First-principles data

| compound | space group | system | method | remark | result |
|---|---|---|---|---|---|
| Hf5Co2Sb | Fmmm | Mo_Hf (3-fold site), 1 in every 20 substituted | GGA-PBEsol | doubtful: it relaxed to a cell whose proportions differ from the given one's by over 8% | substitutional energy 1.13 eV |
| Nb4NiInC2 | P-6m2 | (11-20) surface plane, 6.2 Å thick layer | GGA-PBEsol | - | γ_surf 2.50 J/m^2 |
| MgHfPtZn | F-43m | - | r²SCAN | - | D(E) averaged from about 0.2 eV below to about 0.2 eV above EF 0.426 states/eV per atom; ⟨vF⟩ 4.558 10⁵ m/s |
| Zr3TaSi2 | Fmm2 | Nb_Ta, 1 in every 6 substituted | HSE | - | substitutional energy -0.07 eV |